{"formula": "Ni substituting for Al at the Σ3 (111)[1-10] symmetric tilt grain boundary in CsCl-type NiAl", "case": "one antisite atom per 0.57 nm²", "xc": "DFT-r2SCAN", "remark": "not checked against measurements", "E_seg at the most stable segregation site, relative to a substitutional site in bulk NiAl (negative if bound) [eV]": -0.08}